[ωB97M-V//r2SCAN+rVV10 with a CCSD(T) cluster correction] amorphous SiO2 with 4.1 OH per nm², etch step (*O)SiF3 + HCl(g) + H2O(g) → *OH + H2O(g) + SiClF3(g) (HCl breaking the last Si-O back bond, with H2O as the proton's relay; once the site has reacted with 2 HF), at a site where one Si atom starts bonded to F at 1.56, F at 1.57, F at 1.57, O at 1.60 Å, 1.45 nm² cell (remark: not checked against measurements; a proton is already shared or passed in the adsorbed state; one patch of a glass that a learned potential made; one site of one small amorphous model; the surface is metastable, as it has a lower form): co-adsorption energy of both molecules before reaction (negative if bound) = -0.80 eV
[HSE06-D3(BJ)//r2SCAN+rVV10 with a ωB97M-V cluster correction] Ge(111) surface with each topmost Ge atom bonded to one H atom, etch step (*Ge)GeHF2 + HF(g) + H2O(g) → *GeH + GeHF3(g) + H2O(g) (HF breaking the last Ge-Ge back bond, with H2O as the proton's relay), simulation box with 1.25 nm² in-plane area (remark: not checked against measurements): co-adsorption energy of both molecules before reaction (negative if bound) = -0.86 eV, reaction energy (from the separated reactants to the separated products) = 0.10 eV, reaction energy (from the separated reactants to the adsorbed products, before desorption) = -0.31 eV, desorption energy of both gaseous products = 0.42 eV